Relaxed structures from a DFT study of Cd on Al's site at the Sb core of the 30° Shockley partial in AlSb (F-43m)

They can include metastable forms and reference structures, such as a clean host or a free molecule. Learned potentials proposed many of the starting structures, and made any amorphous part.

The defect in the dipole's cell (Al287CdSb288, charge -2, net moment 1 μB), relaxed in r2SCAN:
576
Lattice="23.3494 -21.4254 1.0394 22.1577 21.4254 -0.9375 0 0 17.4789" pbc="T T T"
Sb 13.609 10.241 -0.401
Al 16.15 11.123 -0.263
Al 31.299 11.142 -0.328
Sb 18.731 6.678 -0.213
Sb 26.312 6.669 -0.179
Al 21.257 7.559 -0.178
Al 28.827 7.556 -0.238
Sb 21.231 10.234 -0.192
Sb 28.794 10.227 -0.24
Al 23.755 11.121 -0.185
Sb 16.182 13.807 -0.235
Al 18.72 14.693 -0.156
Al 26.276 14.687 -0.177
Al 26.387 3.997 -0.118
Sb 23.757 13.795 -0.145
Sb 18.787 17.37 -0.063
Sb 26.298 17.358 -0.093
Al 16.568 0.446 0.036
Al 24.011 0.432 0.037
Al 21.325 18.278 -0.034
Sb 14.121 -0.521 0.104
Al 14.152 -3.19 0.282
Al 29.271 -3.117 0.252
Sb 34.465 -3.906 0.413
Al 11.691 -6.864 0.499
Al 34.445 -6.611 0.52
Sb 11.712 -4.237 0.508
Sb 9.141 -7.632 0.647
Al 6.647 -3.16 0.777
Al 37.026 -3.065 0.909
Sb 6.684 -0.478 0.947
Al 4.242 0.479 1.047
Sb 44.876 -0.466 1.172
Al 42.385 0.445 1.235
Sb 4.574 3.141 1.299
Sb 37.192 -0.405 1.367
Al 7.144 3.995 1.398
Sb 7.247 6.686 1.492
Al 37.579 4.077 1.617
Sb 37.623 6.737 1.657
Al 9.801 7.573 1.71
Sb 12.478 3.042 1.76
Sb 35.071 3.258 1.81
Al 32.588 7.62 1.805
Sb 32.572 10.278 1.833
Al 12.344 11.175 1.758
Al 14.96 3.982 1.927
Sb 14.905 6.672 1.872
Sb 30.096 6.678 1.939
Sb 17.431 10.241 1.934
Sb 10.425 -0.654 2.02
Al 30.16 4.003 2.004
Sb 22.529 6.67 2.016
Al 17.435 7.558 1.957
Al 25.048 7.557 2.007
Sb 25.016 10.23 1.996
Al 19.962 11.125 1.991
Al 27.535 11.118 1.953
Sb 19.98 13.803 2.031
Sb 27.528 13.787 1.99
Sb 32.741 -0.452 2.119
Sb 20.083 3.113 2.066
Sb 27.655 3.107 2.07
Al 22.6 3.997 2.08
Al 22.508 14.696 2.051
Sb 22.56 17.371 2.143
Al 25.085 18.281 2.12
Sb 25.306 -0.461 2.22
Al 12.831 0.448 2.207
Al 20.25 0.443 2.232
Al 27.814 0.435 2.181
Sb 17.753 -0.455 2.273
Sb 20.392 -18.3 2.395
Al 22.913 -17.393 2.358
Sb 22.993 -14.717 2.44
Al 22.995 -6.691 2.447
Sb 22.933 -4.018 2.375
Al 17.883 -3.126 2.395
Al 25.453 -3.131 2.38
Al 17.976 -13.809 2.505
Al 25.525 -13.829 2.452
Sb 17.982 -11.14 2.532
Sb 25.55 -11.149 2.481
Al 20.499 -10.252 2.482
Al 28.085 -10.265 2.531
Sb 20.476 -7.579 2.465
Sb 28.075 -7.584 2.499
Al 15.431 -6.713 2.542
Sb 15.388 -4.045 2.486
Sb 30.564 -4.008 2.479
Al 33.092 -3.076 2.531
Al 30.607 -6.686 2.579
Al 10.409 -3.267 2.623
Al 35.055 0.719 2.618
Sb 33.159 -11.156 2.671
Al 12.944 -10.299 2.669
Sb 12.934 -7.644 2.699
Sb 35.717 -7.551 2.737
Al 7.883 -6.747 2.848
Sb 7.891 -4.088 2.916
Al 38.266 -6.7 2.978
Al 8.116 0.446 3.029
Sb 38.324 -4.021 3.069
Al 40.887 -3.145 3.171
Sb 3.062 -0.463 3.237
Al 0.577 0.455 3.299
Sb 41.144 -0.476 3.403
Al 38.65 0.397 3.506
Sb 8.402 3.048 3.534
Sb 38.799 3.098 3.751
Sb 11.074 6.704 3.904
Al 36.369 7.612 3.862
Cd 11.07 3.89 3.994
Al 33.869 4.18 4.005
Sb 33.83 6.819 3.997
Al 13.591 7.577 4.022
Sb 13.628 10.272 3.967
Al 31.312 11.145 4.038
Al 28.834 7.57 4.128
Sb 28.801 10.24 4.128
Al 16.159 11.15 4.107
Sb 16.182 13.832 4.139
Sb 16.255 3.114 4.174
Sb 31.427 3.107 4.176
Al 18.782 3.995 4.229
Al 26.387 3.998 4.248
Sb 18.724 6.673 4.156
Sb 26.32 6.672 4.188
Al 21.251 7.557 4.193
Sb 21.232 10.234 4.178
Al 23.757 11.125 4.185
Sb 23.769 13.801 4.223
Al 18.721 14.704 4.22
Al 26.291 14.697 4.193
Al 31.521 0.412 4.329
Sb 23.878 3.107 4.274
Sb 18.777 17.379 4.32
Sb 26.341 17.372 4.273
Al 21.314 18.281 4.343
Sb 21.535 -0.455 4.417
Sb 29.021 -0.46 4.411
Al 16.432 0.448 4.421
Al 24.037 0.436 4.395
Sb 24.156 -18.292 4.536
Al 21.659 -3.126 4.549
Sb 13.928 -0.469 4.5
Al 19.142 -17.402 4.598
Al 26.699 -17.396 4.552
Sb 26.786 -14.716 4.637
Al 21.735 -13.827 4.634
Sb 24.262 -7.584 4.641
Sb 19.151 -4.02 4.583
Sb 26.732 -4.025 4.588
Al 29.256 -3.122 4.629
Sb 19.216 -14.723 4.673
Al 29.335 -13.838 4.709
Sb 21.754 -11.149 4.665
Sb 29.364 -11.148 4.727
Al 16.723 -10.255 4.728
Al 24.28 -10.26 4.663
Sb 16.701 -7.589 4.718
Al 19.21 -6.691 4.65
Al 26.791 -6.7 4.67
Al 14.105 -3.134 4.652
Sb 14.216 -11.159 4.83
Al 31.905 -10.251 4.846
Sb 31.916 -7.553 4.788
Sb 34.483 -3.906 4.78
Al 11.646 -6.71 4.864
Al 34.452 -6.613 4.888
Sb 11.611 -4.033 4.869
Sb 9.14 -7.617 5.015
Al 6.709 -3.153 5.153
Al 35.113 0.718 5.233
Al 37.066 -3.1 5.259
Sb 6.931 -0.479 5.267
Al 4.423 0.45 5.38
Sb 44.819 -0.462 5.568
Al 42.323 0.446 5.642
Sb 37.425 -0.474 5.717
Sb 4.61 3.123 5.692
Al 7.182 3.967 5.727
Sb 7.262 6.665 5.846
Al 37.605 4.08 5.955
Sb 37.631 6.741 6.024
Al 9.807 7.569 6.045
Sb 35.115 3.235 6.133
Al 12.343 11.174 6.125
Sb 14.9 6.661 6.228
Al 32.581 7.634 6.208
Sb 32.568 10.29 6.217
Sb 12.487 3.011 6.287
Al 30.148 4.01 6.341
Sb 30.09 6.685 6.308
Al 17.429 7.555 6.324
Sb 17.431 10.238 6.299
Al 27.534 11.116 6.324
Sb 20.083 3.113 6.433
Sb 27.646 3.109 6.439
Al 14.967 3.968 6.36
Al 22.6 3.996 6.448
Sb 22.53 6.67 6.383
Al 25.049 7.556 6.373
Sb 25.016 10.229 6.365
Al 19.963 11.123 6.36
Sb 19.986 13.8 6.397
Sb 27.526 13.784 6.365
Al 22.514 14.697 6.417
Sb 32.96 -0.392 6.472
Sb 22.574 17.372 6.504
Al 25.101 18.286 6.479
Sb 17.753 -0.454 6.597
Sb 25.273 -0.464 6.609
Al 20.25 0.443 6.578
Al 27.77 0.436 6.581
Al 22.906 -17.395 6.733
Sb 22.926 -4.019 6.749
Al 12.699 0.409 6.728
Sb 20.38 -18.3 6.77
Sb 22.99 -14.717 6.811
Al 25.523 -13.824 6.821
Sb 25.553 -11.144 6.85
Sb 20.471 -7.577 6.839
Al 22.991 -6.692 6.82
Sb 15.372 -4.033 6.835
Sb 30.59 -3.986 6.843
Al 17.871 -3.124 6.754
Al 25.445 -3.133 6.753
Al 17.981 -13.804 6.872
Sb 17.982 -11.135 6.905
Al 28.09 -10.259 6.9
Al 20.498 -10.25 6.854
Sb 28.085 -7.576 6.868
Al 15.425 -6.702 6.9
Al 30.619 -6.67 6.947
Al 33.122 -3.042 6.888
Al 12.938 -10.282 7.015
Sb 12.924 -7.625 7.014
Sb 33.159 -11.158 7.068
Sb 35.713 -7.55 7.113
Al 10.394 -3.236 7.141
Al 7.88 -6.75 7.226
Sb 7.887 -4.096 7.318
Al 38.26 -6.696 7.361
Sb 38.307 -4.014 7.468
Sb 3.121 -0.457 7.544
Al 8.075 0.458 7.544
Al 40.867 -3.135 7.554
Sb 10.439 -0.651 7.584
Al 0.628 0.453 7.627
Sb 41.053 -0.459 7.823
Sb 8.486 3.1 7.935
Al 38.55 0.473 7.964
Sb 38.783 3.146 8.135
Al 36.365 7.616 8.226
Al 11.096 3.889 8.329
Al 33.867 4.059 8.346
Sb 11.069 6.606 8.269
Sb 13.611 10.242 8.334
Sb 33.855 6.729 8.353
Al 13.602 7.54 8.386
Al 31.298 11.151 8.412
Sb 31.391 3.135 8.533
Sb 18.731 6.68 8.524
Al 28.826 7.559 8.502
Sb 21.234 10.237 8.549
Sb 28.795 10.23 8.499
Al 16.151 11.124 8.473
Sb 16.184 13.809 8.504
Al 31.606 0.472 8.614
Sb 16.305 3.105 8.563
Sb 23.874 3.105 8.646
Al 18.813 4.004 8.611
Al 26.385 3.998 8.62
Sb 26.312 6.67 8.56
Al 21.257 7.562 8.562
Al 23.758 11.126 8.555
Sb 23.766 13.802 8.595
Al 18.723 14.694 8.583
Al 26.286 14.699 8.563
Sb 26.325 17.373 8.647
Sb 29.099 -0.45 8.744
Sb 18.792 17.371 8.677
Al 21.332 18.279 8.705
Sb 21.494 -0.455 8.794
Al 16.536 0.438 8.794
Al 24.001 0.433 8.777
Sb 24.162 -18.294 8.904
Al 26.7 -17.397 8.916
Al 21.643 -3.126 8.919
Sb 14.078 -0.497 8.87
Al 19.144 -17.397 8.975
Sb 19.216 -14.719 9.044
Sb 26.79 -14.717 9
Al 21.736 -13.825 9.005
Sb 21.758 -11.148 9.033
Al 24.284 -10.258 9.031
Sb 24.269 -7.581 9.008
Al 19.196 -6.688 9.02
Al 26.797 -6.694 9.037
Sb 19.131 -4.016 8.952
Sb 26.743 -4.018 8.953
Al 14.122 -3.163 9.038
Al 29.27 -3.117 8.992
Al 29.343 -13.85 9.06
Sb 29.364 -11.158 9.094
Al 16.71 -10.252 9.096
Sb 16.682 -7.582 9.086
Sb 14.195 -11.142 9.196
Al 31.898 -10.243 9.222
Sb 31.909 -7.549 9.165
Al 11.685 -6.819 9.244
Sb 34.464 -3.908 9.155
Al 34.445 -6.613 9.262
Sb 11.679 -4.193 9.251
Sb 9.143 -7.623 9.388
Al 6.677 -3.124 9.523
Al 37.025 -3.066 9.649
Sb 6.766 -0.439 9.705
Al 4.301 0.468 9.781
Sb 44.89 -0.466 9.909
Al 42.395 0.444 9.974
Sb 37.191 -0.406 10.106
Sb 4.618 3.134 10.055
Al 7.199 3.99 10.117
Sb 7.246 6.678 10.227
Al 37.576 4.078 10.354
Sb 37.622 6.738 10.393
Al 9.802 7.533 10.423
Sb 35.07 3.258 10.547
Al 32.588 7.622 10.543
Al 12.344 11.164 10.495
Sb 12.437 3.053 10.587
Sb 14.908 6.669 10.602
Sb 32.571 10.28 10.57
Al 14.961 3.985 10.695
Al 30.16 4.004 10.742
Sb 30.096 6.68 10.677
Al 17.441 7.557 10.695
Al 25.048 7.557 10.746
Sb 17.429 10.239 10.672
Sb 25.016 10.23 10.736
Al 19.961 11.125 10.73
Al 27.534 11.119 10.693
Sb 27.528 13.787 10.731
Sb 20.092 3.109 10.814
Sb 27.656 3.108 10.806
Al 22.607 3.996 10.823
Sb 22.529 6.67 10.755
Sb 19.981 13.803 10.77
Al 22.51 14.697 10.789
Sb 10.375 -0.654 10.89
Sb 32.74 -0.452 10.857
Al 27.813 0.436 10.918
Sb 22.567 17.373 10.882
Al 25.094 18.284 10.856
Sb 17.737 -0.456 11.026
Sb 25.306 -0.461 10.955
Al 12.758 0.412 11.006
Al 20.239 0.439 10.98
Sb 20.394 -18.301 11.136
Al 22.914 -17.395 11.101
Sb 22.931 -4.018 11.109
Al 17.872 -3.127 11.14
Al 25.451 -3.131 11.117
Sb 22.995 -14.718 11.179
Al 17.975 -13.808 11.241
Al 25.527 -13.829 11.188
Sb 25.549 -11.15 11.219
Al 20.497 -10.251 11.219
Sb 20.474 -7.579 11.199
Sb 28.075 -7.587 11.237
Al 22.993 -6.691 11.183
Sb 15.374 -4.037 11.231
Sb 30.563 -4.006 11.22
Sb 17.981 -11.139 11.266
Al 28.085 -10.268 11.266
Al 15.422 -6.706 11.286
Al 30.605 -6.684 11.323
Al 33.091 -3.076 11.271
Sb 33.166 -11.187 11.424
Al 12.939 -10.283 11.41
Sb 12.923 -7.625 11.442
Al 10.399 -3.228 11.405
Al 35.054 0.72 11.356
Sb 35.716 -7.56 11.478
Al 7.88 -6.742 11.589
Al 38.265 -6.706 11.718
Sb 7.893 -4.086 11.665
Sb 38.324 -4.025 11.809
Al 40.886 -3.148 11.909
Al 8.183 0.435 11.865
Sb 3.086 -0.458 11.97
Al 0.594 0.453 12.035
Sb 41.144 -0.478 12.138
Al 38.65 0.396 12.243
Sb 8.489 3.086 12.315
Sb 38.796 3.097 12.488
Al 36.369 7.61 12.598
Al 11.074 3.896 12.685
Al 33.868 4.18 12.744
Sb 11.071 6.608 12.652
Sb 33.83 6.818 12.735
Sb 13.61 10.241 12.708
Al 13.606 7.539 12.764
Al 16.148 11.128 12.846
Al 31.313 11.141 12.777
Sb 16.262 3.101 12.919
Sb 31.426 3.108 12.914
Sb 18.724 6.67 12.897
Sb 26.322 6.672 12.927
Al 21.252 7.555 12.933
Al 28.834 7.569 12.868
Sb 21.231 10.232 12.917
Sb 28.801 10.239 12.867
Al 23.756 11.124 12.924
Sb 16.173 13.815 12.878
Al 26.29 14.698 12.931
Sb 23.888 3.105 13.013
Al 18.791 3.993 12.974
Al 26.393 3.998 12.987
Sb 23.768 13.8 12.963
Al 18.713 14.694 12.958
Sb 26.338 17.375 13.016
Sb 29.021 -0.457 13.148
Al 24.044 0.434 13.133
Al 31.521 0.412 13.067
Sb 18.772 17.372 13.058
Al 21.31 18.278 13.078
Sb 21.543 -0.46 13.152
Al 16.419 0.434 13.186
Sb 24.166 -18.293 13.275
Al 19.138 -17.403 13.334
Al 26.711 -17.394 13.285
Sb 19.155 -4.025 13.317
Sb 26.732 -4.025 13.324
Al 21.663 -3.13 13.287
Sb 13.901 -0.476 13.291
Sb 19.215 -14.723 13.409
Sb 26.787 -14.715 13.376
Al 21.734 -13.826 13.37
Al 29.333 -13.837 13.443
Sb 21.753 -11.148 13.401
Al 24.278 -10.259 13.399
Sb 16.704 -7.596 13.45
Sb 24.261 -7.583 13.378
Al 19.213 -6.695 13.387
Al 26.79 -6.7 13.406
Al 14.099 -3.143 13.411
Al 29.254 -3.118 13.368
Sb 29.363 -11.149 13.465
Al 16.725 -10.261 13.464
Sb 31.917 -7.561 13.527
Sb 34.482 -3.909 13.519
Sb 14.217 -11.162 13.563
Al 31.905 -10.261 13.585
Al 11.643 -6.708 13.625
Al 34.451 -6.617 13.627
Sb 11.602 -4.03 13.642
Sb 9.139 -7.622 13.754
Al 6.705 -3.15 13.889
Al 37.065 -3.103 13.998
Sb 6.905 -0.469 14.044
Al 35.113 0.718 13.971
Al 4.402 0.455 14.142
Sb 44.817 -0.465 14.297
Al 42.321 0.445 14.375
Sb 4.629 3.129 14.423
Sb 37.425 -0.476 14.454
Al 7.199 3.998 14.494
Sb 7.248 6.684 14.597
Al 37.604 4.079 14.693
Sb 37.631 6.738 14.76
Al 9.803 7.536 14.809
Sb 12.395 3.038 14.941
Sb 35.114 3.234 14.872
Al 32.582 7.629 14.948
Al 12.343 11.166 14.869
Sb 14.895 6.653 14.981
Sb 30.09 6.683 15.047
Sb 17.424 10.23 15.04
Sb 32.569 10.284 14.956
Al 14.943 3.963 15.07
Al 30.15 4.009 15.081
Sb 22.531 6.669 15.123
Al 17.432 7.546 15.067
Al 25.05 7.555 15.112
Sb 25.015 10.227 15.104
Al 19.958 11.117 15.099
Al 27.533 11.112 15.063
Sb 19.98 13.795 15.136
Sb 27.521 13.78 15.104
Sb 32.959 -0.392 15.21
Sb 20.099 3.109 15.167
Sb 27.649 3.108 15.18
Al 22.613 3.996 15.185
Al 22.508 14.693 15.155
Sb 22.563 17.369 15.242
Al 25.086 18.283 15.216
Sb 17.778 -0.465 15.333
Sb 25.278 -0.465 15.347
Al 20.27 0.44 15.314
Al 27.773 0.436 15.32
Sb 20.376 -18.3 15.504
Al 22.9 -17.393 15.463
Sb 22.988 -14.716 15.547
Sb 22.93 -4.022 15.487
Al 17.886 -3.135 15.493
Al 25.448 -3.134 15.491
Al 12.662 0.413 15.52
Al 17.982 -13.807 15.609
Al 25.52 -13.82 15.558
Sb 17.984 -11.139 15.642
Sb 25.549 -11.141 15.587
Al 20.499 -10.252 15.593
Al 28.086 -10.257 15.638
Sb 20.474 -7.58 15.577
Sb 28.083 -7.574 15.605
Al 15.436 -6.724 15.637
Al 22.993 -6.694 15.559
Sb 15.393 -4.058 15.566
Sb 30.588 -3.984 15.579
Al 33.122 -3.041 15.626
Al 30.617 -6.668 15.681
Sb 33.166 -11.185 15.795
Al 12.943 -10.301 15.753
Sb 12.936 -7.647 15.752
Sb 35.711 -7.558 15.851
Al 10.384 -3.276 15.928
Al 7.877 -6.765 15.961
Al 38.258 -6.701 16.1
Sb 7.871 -4.11 16.056
Sb 38.305 -4.018 16.207
Al 40.865 -3.137 16.292
Sb 3.087 -0.459 16.288
Al 7.992 0.481 16.323
Al 0.601 0.455 16.365
Sb 10.367 -0.663 16.545
Sb 41.052 -0.46 16.558
Al 38.549 0.472 16.701
Sb 8.461 3.111 16.704
Sb 38.782 3.147 16.874
Sb 11.061 6.611 17.035
Al 36.368 7.606 16.966
Al 11.08 3.897 17.07
Al 33.867 4.056 17.087
Sb 33.855 6.726 17.094
Al 13.598 7.54 17.142
Sb 16.302 3.107 17.273
Sb 31.392 3.133 17.274
Al 18.814 4.002 17.329
Al 31.606 0.471 17.354
Sb 23.877 3.104 17.387
Sb 21.507 -0.457 17.533
Sb 29.099 -0.451 17.484
Sb 24.152 -18.292 17.63
Al 26.687 -17.388 17.638
Al 19.143 -17.397 17.713
Sb 26.785 -14.71 17.737
Al 21.735 -13.825 17.743
Sb 24.269 -7.581 17.749
Sb 19.143 -4.022 17.692
Sb 26.743 -4.018 17.693
Al 21.652 -3.128 17.659
Sb 19.215 -14.719 17.783
Al 29.334 -13.837 17.819
Sb 21.758 -11.148 17.773
Sb 29.361 -11.148 17.832
Al 16.715 -10.262 17.836
Al 24.283 -10.258 17.772
Sb 16.692 -7.593 17.826
Al 19.203 -6.694 17.76
Al 26.797 -6.694 17.776
Sb 14.201 -11.154 17.934
Al 31.898 -10.242 17.947
Sb 31.909 -7.548 17.892
